{"compound": "Fe1 Na1 O3", "space_group": "No. 148", "method": "r²SCAN", "mean atomic volume [Å³/atom]": 10.9}
{"compound": "Ti2NbRuAl4", "space_group": "Pmmm", "method": "TM", "density of states within about 0.2 eV of the Fermi energy [states/eV per atom]": 0.697}
{"compound": "ordered Ti2CSi0.5Sn0.5", "space_group": "No. 187", "method": "r²SCAN-L", "density of states within about 0.2 eV of the Fermi energy [states/eV per atom]": 0.421}
{"compound": "Ir2 Ni2 V1", "space_group": "No. 12", "method": "HSE06", "calculated VBM–CBM gap [eV]": 0.00}
{"compound": "LaAg2GaS4", "space_group": "I-4", "method": "HSE06", "calculated VBM–CBM gap [eV]": 2.61}
{"compound": "W2TiC3", "space_group": "I4/mmm", "method": "PBEsol", "density of states within about 0.2 eV of the Fermi energy [states/eV per atom]": 0.404, "arithmetic mean of the Voigt and Reuss shear moduli [GPa]": 207.9, "Hill-averaged Young's modulus [GPa]": 518.9, "elastic stiffness constant C11 [GPa]": 636.2, "elastic stiffness constant C12 [GPa]": 284.6, "elastic stiffness constant C13 [GPa]": 123.8}
{"compound": "Al1 Ge1 Re6", "space_group": "No. 200", "method": "MACE-MPA-0 (machine-learned potential)", "mean atomic volume [Å³/atom]": 14.4}
{"compound": "ordered Al2Hf0.5Ti0.5O5", "space_group": "No. 38", "method": "HSE06", "average electron effective mass [m0]": 3.58}
{"compound": "O9 Pb1 Si4", "space_group": "No. 5", "method": "PBEsol", "remark": "doubtful", "hole eff. mass (directional harmonic avg.) [m0]": 2.509}
{"compound": "ordered Cs0.5Rb1.5KTlTe2", "space_group": "No. 6", "method": "PBEsol", "mean atomic volume [Å³/atom]": 45.0}
{"compound": "Al2 Hf6 Pt1", "space_group": "No. 189", "method": "LAK", "mean atomic volume [Å³/atom]": 20.7}
{"compound": "Ba3 Ge1 N1", "space_group": "No. 221", "method": "vdW-DF-cx", "remark": "doubtful: it includes the strain energy of another functional's geometry", "formation energy per atom [eV/atom]": -0.54}